We ran r²SCAN on ScRhPt6 in P4/mmm and found that its reflectance (450 nm) is 64 %, its reflectance (550 nm) is 65 %, its reflectance (633 nm) is 61 % and its reflectance (650 nm) is 61 %. We ran r²SCAN on Mg8Cu in I4/mmm and found that its permittivity at 633 nm (ε1) is -33 and its permittivity at 633 nm (ε2) is 13.